{"formula": "MoGeSi (100) surface", "sg": "Pmn2_1, No. 31", "case": "3.4 Å thick layer", "xc": "DFT (PBE)", "calculated energy gap [eV]": 0.00}
{"formula": "In6P2As2BiSb", "sg": "C2, No. 5", "xc": "DFT (PBEsol)", "avg. distance from Sb to its 4 NNs [Å]": 2.785, "avg. distance from Bi to its 4 NNs [Å]": 2.835}
{"formula": "SnSiGe", "sg": "Cm, No. 8", "xc": "DFT (PBE)", "length of lattice vector a [Å]": 13.89, "b [Å]": 4.206, "c-axis length [Å]": 5.972, "calculated density [g cm⁻³]": 4.615, "mean NN distance [Å]": 2.497, "conventional unit-cell parameter β [degrees]": 115.1}
{"formula": "InGaP2", "sg": "Pmn21", "case": "(100) surface, 4.0 Å film", "xc": "DFT-LDA", "remark": "doubtful: it includes the strain energy of another functional's geometry", "surface energy γ [J m-2]": 0.65}
{"formula": "SnC3O8", "sg": "C2", "case": "Ge substituting for C (site 2 of 2), 1 in 6", "xc": "r2SCAN meta-GGA", "remark": "doubtful: it includes the strain energy of another functional's geometry", "ΔE_sub [eV]": -2.71}
{"formula": "Sn4GeSi7", "sg": "Pm, No. 6", "xc": "DFT (PBEsol)", "length of lattice vector a [Å]": 7.131, "b [Å]": 4.125, "c-axis length [Å]": 10.01}
{"formula": "ordered Cd0.5Hg0.5S0.5Se0.5 (11-20) surface", "sg": "R3m, No. 160", "case": "6.5 Å thick layer", "xc": "HSE06 hybrid DFT", "calculated minimum direct band gap [eV]": 1.940}
{"formula": "SiO2", "sg": "Cc", "case": "(010) surface, 4.4 Å film", "xc": "HSE06@PBE", "calculated energy gap [eV]": 7.27, "observed": "bulk SiO2 (amorphous, fused silica): band gap = 8.9 eV"}
{"formula": "NbSiC2", "sg": "P63mc", "case": "neutral Si-on-Nb antisite, 32-atom cell", "xc": "DFT-LDA", "average DOS within approximately ±0.4 eV of the Fermi level [states/eV per atom]": 0.369}
{"formula": "SnSb2S2Te2", "sg": "R3m", "case": "sheet, 2 layers", "xc": "HSE06 hybrid DFT", "remark": "doubtful: the step to a band edge, which was taken from another method's bands, may not hold here", "calculated minimum direct band gap [eV]": 0.279}
{"formula": "YAuH2O4", "sg": "Pm, No. 6", "xc": "DFT (PBE)", "average volume per atom [A^3/atom]": 11.1}
{"formula": "IrMn", "sg": "P4/mmm, No. 123", "xc": "DFT (PBE)", "average DOS within approximately ±0.2 eV of the Fermi level [states/eV per atom]": 0.921, "mean carrier speed at the Fermi energy [10⁵ m/s]": 5.095, "spin polarization P close to the Fermi level [%]": 15.06, "largest local magnetic moment (spin contribution) [Bohr magnetons]": 1.140}
{"formula": "NaSnS2 (11-20) surface", "sg": "R-3m, No. 166", "case": "7.7 Å thick layer", "xc": "DFT (PBE)", "E_vac − E_CBM [eV]": 3.69}
{"formula": "B20 NiSi", "sg": "P213", "case": "(001) surface, 11.2 Å film", "xc": "DFT (PBEsol)", "surface energy γ [J m-2]": 1.07}
{"formula": "β-yttrium disilicate", "sg": "C2/m, No. 12", "xc": "DFT (PBEsol)", "remark": "doubtful", "formation enthalpy [eV atom⁻¹]": -3.31}
{"formula": "wurtzite zinc oxide (10-10) surface", "sg": "P6_3mc, No. 186", "case": "11.2 Å thick layer", "xc": "DFT (PBEsol)", "E_vac − E_CBM [eV]": 4.97, "observed": "electron affinity = 4.6 eV (single crystal, (10-10) face, sputtered and annealed, extrapolated to time zero after annealing, ARUPS)"}
{"formula": "LiMgOs2O6", "sg": "R32", "xc": "DFT (PBEsol)", "average DOS within approximately ±0.4 eV of the Fermi level [states/eV per atom]": 0.545}
{"formula": "RuGeO4 (010) surface", "sg": "Cmmm, No. 65", "case": "6.3 Å thick layer", "xc": "DFT (PBE)", "average DOS within approximately ±0.2 eV of the Fermi level [states/eV per atom]": 0.546}
{"formula": "Al4Hf2C5", "sg": "C2/m, No. 12", "case": "Ta incorporated on the Hf sublattice, 1 in every 6 substituted", "xc": "DFT (PBE)", "length of lattice vector a [Å]": 5.747, "b [Å]": 3.318, "c-axis length [Å]": 13.77, "⟨d_NN⟩ (dopant site, 6-fold coordination) [Å]": 2.307, "change in cell volume per atom [%]": -0.911}
{"formula": "LiFe6Ge4", "sg": "R-3m", "case": "(0001) surface, 19.1 Å film", "xc": "DFT (PBEsol)", "net magnetic moment μ [μB per atom]": 0.89}
{"formula": "Si5C3 (010) surface", "sg": "Cm, No. 8", "case": "8.0 Å thick layer", "xc": "vdW-DF-C09", "remark": "doubtful: it includes the strain energy of another functional's geometry", "surface energy γ [J m-2]": 1.50}
{"formula": "Hf4CrN5", "sg": "I4/m, No. 87", "case": "P incorporated on the N sublattice (next to 2 Cr and 4 Hf), 1 in every 15 substituted", "xc": "SevenNet-0 (machine-learned potential)", "ΔE_sub [eV]": 2.08}
{"formula": "Na8TiSiO8", "sg": "P1, No. 1", "xc": "LAK", "remark": "doubtful: it includes the strain energy of another functional's geometry", "enthalpy of mixing ΔH_mix from the P-1 end members Na4SiO4 and Na4TiO4 [meV atom⁻¹]": 5.135}
{"formula": "ordered Na4Sn0.5Ge0.5O3", "sg": "P1, No. 1", "xc": "SevenNet-0 (machine-learned potential)", "transverse sound velocity v_t of the polycrystalline aggregate [km/s]": 2.387, "elastic-constant Debye temperature T_D [K]": 310.7}
{"formula": "fcc nickel (001) surface", "case": "7.0 Å thick layer", "xc": "DFT (PBE)", "surface energy γ [J m-2]": 2.25, "observed": "Ni (Fm-3m): mean surface energy = 1.73 J/m²"}
{"formula": "beta-molybdenum disilicide", "case": "Bi incorporated on the Si sublattice, 1 in every 18 substituted", "xc": "DFT (PBEsol)", "ΔE_sub [eV]": 4.58}
{"formula": "GeSi5 (11-20) surface", "sg": "P3m1, No. 156", "case": "H-capped slab of thickness 3.9 Å", "xc": "optB88-vdW", "valence band maximum below the vacuum level [eV]": 5.32}
{"formula": "Heusler Ni2MnSi", "case": "neutral Ni vacancy, supercell size: 32 atoms, reference: pure elements", "xc": "DFT (PBEsol)", "energy of formation [eV]": 0.72}
{"formula": "TiCo2Hg (110) surface", "sg": "Fm-3m, No. 225", "case": "4.3 Å thick layer", "xc": "RPBE", "vacuum work function [eV]": 3.42}
{"formula": "Ge3H", "case": "two-dimensional crystal", "xc": "WC", "E_vac − E_CBM [eV]": 3.99}
{"formula": "rutile GeO2", "sg": "P42/mnm", "case": "(001) surface, 4.4 Å film", "xc": "DFT (PBE)", "valence band maximum below the vacuum level [eV]": 6.94}
{"formula": "Fe2SiP (010) surface", "sg": "Pmc2_1, No. 26", "case": "17.7 Å thick layer", "xc": "DFT (PBEsol)", "remark": "doubtful", "mean NN distance [Å]": 2.211, "separation of the film's two opposite outermost atomic planes [Å]": 16.73, "minimum distance between any two atoms [Å]": 2.114}